compound & method & remark & energy of the substitutional Zn above the most stable state of Zn there [eV] & energy of the pair of substitutional Zn and a vacancy on Ru sites above the most stable state of Zn there [eV] & energy of the Zn interstitial or interstitialcy above the most stable state of Zn there [eV] \\
\hline
Zn diffusion along the (21-31) twin boundary in hcp Ru & RPBE & the same calculation in r2SCAN missed its lab check & 0.00 & 0.84 & 1.19 \\